Computed values

[r²SCAN+rVV10 with HSE06 band edges] film of orthorhombic BeSiN2(100) on orthorhombic AlTaO4(001), lattice match 3: VBM of BeSiN2 relative to AlTaO4 = 1.31 eV, CBM of BeSiN2 relative to AlTaO4 = 2.83 eV